Calculated properties

According to HSE06, trigonal K3BrI2 (space group P-3m1) has a volume of 43 A^3/atom.

According to WC, cubic Mg2Sc6NO (space group Fm-3m) (remark: doubtful: the average over energy may be far from the value at the Fermi level itself, and can even change the other way) has an electronic density of states near the Fermi level (within about 0.2 eV) of 0.791 states/eV per atom.